{"formula": "Ti₆ZnC", "sg": "#148", "xc": "r2SCAN", "PDOS(EF) of titanium 3d orbitals per eV per atom of Ti": 1.00, "PDOS(EF) of zinc 3d orbitals per eV per atom of Zn": 0.019, "PDOS(EF) of carbon 2p orbitals per eV per atom of C": 0.13}
{"formula": "La3CuAg2", "sg": "Cmmm", "xc": "r2SCAN", "PDOS(EF) of lanthanum 5d orbitals per eV per atom of La": 0.96, "PDOS(EF) of lanthanum 4f orbitals per eV per atom of La": 0.11, "PDOS(EF) of copper 3d orbitals per eV per atom of Cu": 0.10, "PDOS(EF) of silver 4d orbitals per eV per atom of Ag": 0.066}
{"formula": "Mn₂GeS₄", "sg": "#227", "xc": "r2SCAN", "PDOS(EF) of manganese 3d orbitals per eV per atom of Mn": 0.068, "PDOS(EF) of germanium 4s orbitals per eV per atom of Ge": 0.020, "PDOS(EF) of germanium 4p orbitals per eV per atom of Ge": 0.005, "PDOS(EF) of sulfur 3p orbitals per eV per atom of S": 0.062}
{"formula": "Rh₂P", "sg": "#225", "xc": "r2SCAN", "PDOS(EF) of rhodium 4d orbitals per eV per atom of Rh": 0.33, "PDOS(EF) of phosphorus 3p orbitals per eV per atom of P": 0.12}
{"formula": "Cu₃MnCr₈Se₁₆", "sg": "#160", "xc": "r2SCAN", "PDOS(EF) of copper 3d orbitals per eV per atom of Cu": 0.39, "PDOS(EF) of manganese 3d orbitals per eV per atom of Mn": 0.16, "PDOS(EF) of chromium 3d orbitals per eV per atom of Cr": 0.22, "PDOS(EF) of selenium 4p orbitals per eV per atom of Se": 0.38}
{"formula": "KHg₂", "sg": "#74", "xc": "r2SCAN", "PDOS(EF) of mercury 5d orbitals per eV per atom of Hg": 0.005}
{"formula": "SrAlSb", "sg": "Pnma", "xc": "r2SCAN+rVV10", "PDOS(EF) of strontium 4d orbitals per eV per atom of Sr": 0.058, "PDOS(EF) of aluminum 3p orbitals per eV per atom of Al": 0.096, "PDOS(EF) of antimony 5s orbitals per eV per atom of Sb": 0.007, "PDOS(EF) of antimony 5p orbitals per eV per atom of Sb": 0.044}
{"formula": "YHg₂", "sg": "#191", "xc": "r2SCAN", "PDOS(EF) of yttrium 4d orbitals per eV per atom of Y": 1.07, "PDOS(EF) of mercury 5d orbitals per eV per atom of Hg": 0.023}
{"formula": "Ca₂ScPd₄Sn₃", "sg": "#115", "xc": "r2SCAN", "PDOS(EF) of calcium 3d orbitals per eV per atom of Ca": 0.34, "PDOS(EF) of scandium 3d orbitals per eV per atom of Sc": 0.71, "PDOS(EF) of palladium 4d orbitals per eV per atom of Pd": 0.21, "PDOS(EF) of tin 5s orbitals per eV per atom of Sn": 0.037, "PDOS(EF) of tin 5p orbitals per eV per atom of Sn": 0.52}
{"formula": "Li₂Rh₃B₂", "sg": "#55", "xc": "r2SCAN", "PDOS(EF) of rhodium 4d orbitals per eV per atom of Rh": 0.24, "PDOS(EF) of boron 2p orbitals per eV per atom of B": 0.10}
{"formula": "NbV₂Al₄", "sg": "#139", "xc": "r2SCAN", "PDOS(EF) of niobium 4d orbitals per eV per atom of Nb": 1.62, "PDOS(EF) of vanadium 3d orbitals per eV per atom of V": 0.74, "PDOS(EF) of aluminum 3p orbitals per eV per atom of Al": 0.092}
{"formula": "Mn₁₇Si₂C₄", "sg": "#11", "xc": "r2SCAN", "PDOS(EF) of manganese 3d orbitals per eV per atom of Mn": 0.56, "PDOS(EF) of silicon 3p orbitals per eV per atom of Si": 0.14, "PDOS(EF) of carbon 2p orbitals per eV per atom of C": 0.11}